With BLYP, we obtain for ScCoIr2B2 [#66] (+2% biaxial strain in the (010) plane) a density of states within about 0.4 eV of the Fermi level of 0.478 states/eV per atom. With DFT-PBEsol, we obtain for RbTlAu2I4 [#23] a bulk modulus of 11 GPa. With MACE-MPA-0 (machine-learned potential), we obtain for Ta2RuAl [#71] a shear modulus (Hill average) of 81.57 GPa, a Young's modulus (Hill average) of 216.9 GPa, a Poisson's ratio (Hill average) of 0.330, a longitudinal speed of sound in a polycrystal of 5.053 km/s, a transverse speed of sound in a polycrystal of 2.546 km/s and an elastic Debye temperature of 336.2 K. Calculations on Sc2Cd [#194] with DFT-PBEsol yield a volume of 22.0 Å³/atom. Calculations on Au3InSnBi [R3] with DFT (LDA) (remark: doubtful: it includes the strain energy of another functional's geometry) yield a formation energy of -0.07 eV/atom. Calculations on ordered Hf0.5Ti0.5S2 [#164] (+1.2% biaxial strain in the (0001) plane) with r²SCAN+D3(BJ) yield an energy relative to the unstrained cell of 2.954 meV/atom and a mean in-plane stress, positive in tension of 2.071 GPa. Calculations on TiPt4Al3 [I4/mmm] with DFT-PBEsol yield a calculated band gap of 0.00 eV. Calculations on B3P2Sb [P3m1] (+1% biaxial strain in the (0001) plane) with PBEsol+SOC yield a calculated smallest direct gap of 1.324 eV. With MS-PBEl, we obtain for ordered Ta0.75Nb0.25W1.5Mo0.5 [#71] a formation energy of -0.11 eV/atom. With HSE03, we obtain for Al5N2P2As [#160] (-3% uniaxial strain along [1-100]) a density of states within about 0.2 eV of the Fermi level of 0.030 states/eV per atom, an energy relative to the unstrained cell of 6.311 meV/atom and a uniaxial stress, positive in tension of -4.167 GPa. Calculations on HfSe [#109] (on the lattice of HfS) with DFT (LDA) (remark: without LO-TO splitting) yield a highest zone-center phonon frequency of 294 cm-1. With DFT (r2SCAN), we obtain for TiNiCuAl [#216] a lowest optical phonon at the zone centre (negative if imaginary) of 133.4 cm⁻¹. With MACE-MPA-0 (machine-learned potential), we obtain for MgVN2 [#166] (remark: without LO-TO splitting) a highest zone-center phonon frequency of 545 cm-1. With HISS+SOC, we obtain for MoCu2Ag [#123] a density of states within about 0.2 eV of the Fermi level of 0.363 states/eV per atom and a mean Fermi velocity of 5.356 10⁵ m/s. With optB88-vdW, we obtain for InGaAlBAs3N [#1] (remark: doubtful: it includes the strain energy of another functional's geometry) an energy of mixing from InGaAlBAs4 and InGaAlBN4 in the I-4 structure of 109.7 meV/atom. With hybrid DFT (HSE06), we obtain for Y3Al [#221] a density of states within about 0.2 eV of the Fermi level of 0.926 states/eV per atom and a mean Fermi velocity of 4.135 10⁵ m/s. With DFT (r2SCAN), we obtain for GeSi2 [#141] a lattice constant a of 3.895 Å, a lattice constant c of 16.52 Å, a density of 3.415 g/cm³ and a mean distance to the nearest neighbour of 2.373 Å. With DFT-PBEsol, we obtain for LaRuAs2 [#166] an elastic Debye temperature of 327.2 K. With PET-OMat-S (machine-learned potential), we obtain for NiRh2 [#139] a shear modulus (Hill average) of 113.7 GPa, a Young's modulus (Hill average) of 291.5 GPa, an elastic constant C11 of 383.0 GPa, an elastic constant C12 of 127.6 GPa, an elastic constant C13 of 174.6 GPa and an elastic constant C33 of 287.8 GPa. Calculations on Cu3Ag [I4/mmm] with EAM (force field) yield a lowest optical phonon at the zone centre (negative if imaginary) of 127.8 cm⁻¹. Calculations on B3AlP3Sb [#8] with hybrid DFT (HSE06) yield a mean distance from the B site to its 4 nearest neighbours of 2.092 Å. With DFT (LDA), we obtain for Sc3Pd2Ag [#123] a volume of 17.5 Å³/atom. Calculations on TlPbTeBr [#160] (on the lattice of TlPbTeCl) with DSH yield a calculated smallest direct gap of 1.290 eV. With hybrid DFT (HSE06), we obtain for B19 VPt [Pmma] (+1.6% uniaxial strain along [010], other dimensions held) a lowest optical phonon at the zone centre (negative if imaginary) of -92.06 cm⁻¹.